DFT results

r2SCAN meta-GGA gives a (112̄0) slab of Na₇O₃(OH) (R3m) a surface energy γ of 0.9 J m⁻².